DFT results

Task: estimate the transition-state theory on ωB97M-V//r2SCAN+rVV10 result for the reaction O-H* + Ru(EtCp)2 → O-Ru(EtCp)* + EtCpH (Ru(EtCp)2 = bis(ethylcyclopentadienyl)ruthenium) at a full inhibitor layer of (diethylamino)trimethylsilane (bound by SiMe3(NEt2) + H* → SiC3H9* + C4H11N; 2.8 per nm²), less one molecule per cell, on a-SiO₂ (4.1 OH/nm²) (surface cell area 1.45 nm², p = 10 Pa) (remark: not checked against measurements; one patch of a glass that a learned potential made; the slab has a lower form; with estimated vibrations).
Answer: log10[k_des(product) (s⁻¹)] at 250 °C 10.8